Calculated properties

At the GGA-PBEsol level, monoclinic (P21/c) ZrO2 with Sc on 12.5% of the cation sites and compensating vacancies on 3.12% of the O sites (clamped to the polar phase's (001) plane at 0% biaxial strain, in its own lowest orientation, one quasi-random Zr28Sc4O62 cell) (remark: not checked against measurements) shows a total energy difference with respect to the Pca2_1 ferroelectric film of -37.0 meV per formula unit.
According to DFT-LDA, antipolar orthorhombic (Pbca) ZrO2 with In on 6.25% of the cation sites and compensating vacancies on 1.56% of the O sites (clamped to the polar phase's (001) plane at -2% biaxial strain, in its own lowest orientation, one quasi-random Zr30In2O63 cell) (remark: not checked against measurements) has a total energy difference with respect to the Pca2_1 ferroelectric film of -42.5 meV per formula unit.
According to GGA-PBEsol, antipolar orthorhombic (Pbca) HfO2 with Nd on 6.25% of the cation sites and compensating vacancies on 1.56% of the O sites (clamped to the polar phase's (111) plane at +2% biaxial strain, in its own lowest orientation, one quasi-random Hf30Nd2O63 cell) (remark: not checked against measurements) has a total energy difference with respect to the Pca2_1 ferroelectric film of -15.6 meV per formula unit.
At the GGA-PBEsol level, neodymium-doped ZrO2 in the polar Pca2_1 phase, Nd on 6.25% of cation sites with compensating V_O on 1.56% of O sites (in-plane lattice fixed to the polar phase's (001) plane at +2% biaxial strain, most stable orientation of this phase, one Zr30Nd2O63 special quasirandom structure) (remark: not checked against measurements) shows a total energy difference with respect to the Pca2_1 ferroelectric film of -12.8 meV per formula unit.
At the GGA-PBEsol level, tetragonal P42/nmc HfO2 with N occupying 3.12% of anion sites and compensating V_O on 1.56% of O sites (Hf32O61N2 supercell in its lowest-energy orientation, clamped to the +2% biaxially strained (111) plane of the polar phase) (remark: the same calculation in r2SCAN+rVV10 missed its lab check; the tetragonal cell is distorted, and is tetragonal only on average) shows a total energy difference with respect to the Pca2_1 ferroelectric film of 20.5 meV per formula unit.
According to r2SCAN+rVV10, lutetium-doped Hf0.5Zr0.5O2 in the polar Pca2_1 phase, Lu on 6.25% of cation sites with compensating V_O on 1.56% of O sites (in-plane lattice fixed to the polar phase's (001) plane at +2% biaxial strain, most stable orientation of this phase, one Hf15Zr15Lu2O63 special quasirandom structure) (remark: not checked against measurements) has a total energy difference with respect to the Pca2_1 ferroelectric film of -14.7 meV per formula unit.
At the r2SCAN+rVV10 level, antipolar orthorhombic (Pbca) HfO2 doped with 6.25 cat.% Er, charge-compensated by oxygen vacancies on 1.56% of the O sites (in-plane lattice fixed to the polar phase's (111) plane at 0% biaxial strain, most stable orientation of this phase, one Hf30Er2O63 special quasirandom structure) (remark: not checked against measurements) shows a total energy difference with respect to the Pca2_1 ferroelectric film of -15.3 meV per formula unit.
According to DFT-LDA, strontium-doped HfO2 in the polar Pca2_1 phase, Sr on 6.25% of cation sites with compensating V_O on 3.12% of O sites (in-plane lattice fixed to the polar phase's (111) plane at -2% biaxial strain, most stable orientation of this phase, one Hf30Sr2O62 special quasirandom structure) (remark: not checked against measurements) has a total energy difference with respect to the Pca2_1 ferroelectric film of 0.0 meV per formula unit.
According to HSE06 on r2SCAN+rVV10 geometries, monoclinic (P21/c) Hf0.5Zr0.5O2 with uncompensated vacancies on 1.56% of the O sites (clamped to the polar phase's (001) plane at +2% biaxial strain, in its own lowest orientation, one quasi-random Hf16Zr16O63 cell) (remark: not checked against measurements) has a total energy difference with respect to the Pca2_1 ferroelectric film of -91.7 meV per formula unit.
At the DFT-LDA level, gadolinium-doped Hf0.5Zr0.5O2 in the polar Pca2_1 phase, Gd on 12.5% of cation sites with compensating V_O on 3.12% of O sites (in-plane lattice fixed to the polar phase's (111) plane at 0% biaxial strain, most stable orientation of this phase, one Hf14Zr14Gd4O62 special quasirandom structure) (remark: not checked against measurements) shows a total energy difference with respect to the Pca2_1 ferroelectric film of 0.0 meV per formula unit.
According to GGA-PBEsol, Ce-substituted Hf0.5Zr0.5O2 with the tetragonal P42/nmc structure and an Ce cation fraction of 12.5% (in-plane lattice fixed to the polar phase's (111) plane at 0% biaxial strain, most stable orientation of this phase, one Hf14Zr14Ce4O64 special quasirandom structure) (remark: the same calculation in r2SCAN+rVV10 missed its lab check; the tetragonal cell is distorted, and is tetragonal only on average) has a total energy difference with respect to the Pca2_1 ferroelectric film of 25.7 meV per formula unit.
At the r2SCAN+rVV10 level, HfO2 with the monoclinic P21/c structure and 6.25% cationic substitution by Ti (in-plane lattice fixed to the polar phase's (111) plane at -2% biaxial strain, most stable orientation of this phase, one Hf30Ti2O64 special quasirandom structure) (remark: not checked against measurements; the monoclinic phase is strongly distorted) shows a total energy difference with respect to the Pca2_1 ferroelectric film of -0.5 meV per formula unit.
At the r²SCAN level, lanthanum-doped Hf0.5Zr0.5O2 in the polar Pca2_1 phase, La on 12.5% of cation sites with compensating V_O on 3.12% of O sites (in-plane lattice fixed to the polar phase's (001) plane at +2% biaxial strain, most stable orientation of this phase, one Hf14Zr14La4O62 special quasirandom structure) (remark: not checked against measurements; the polar phase is strongly distorted; the best-oriented polar phase is strongly distorted) shows a total energy difference with respect to the Pca2_1 ferroelectric film of -11.7 meV per formula unit.
According to GGA-PBEsol, lanthanum-doped HfO2, monoclinic P21/c polymorph, 6.25% cation-site substitution, 1.56% of O sites vacant as compensation (in-plane lattice fixed to the polar phase's (001) plane at -1% biaxial strain, most stable orientation of this phase, one Hf30La2O63 special quasirandom structure) (remark: not checked against measurements) has a total energy difference with respect to the Pca2_1 ferroelectric film of -23.9 meV per formula unit.
At the r²SCAN level, lutetium-doped HfO2 in the polar Pca2_1 phase, Lu on 6.25% of cation sites with compensating V_O on 1.56% of O sites (in-plane lattice fixed to the polar phase's (111) plane at -2% biaxial strain, most stable orientation of this phase, one Hf30Lu2O63 special quasirandom structure) (remark: not checked against measurements) shows a total energy difference with respect to the Pca2_1 ferroelectric film of -0.8 meV per formula unit.
According to r²SCAN, o-Hf0.5Zr0.5O2 (Pca2₁, polar) (in-plane lattice fixed to the polar phase's (011) plane at -2% biaxial strain, most stable orientation of this phase, one Hf16Zr16O64 special quasirandom structure) (remark: not checked against measurements) has a total energy difference with respect to the Pca2_1 ferroelectric film of 0.0 meV per formula unit.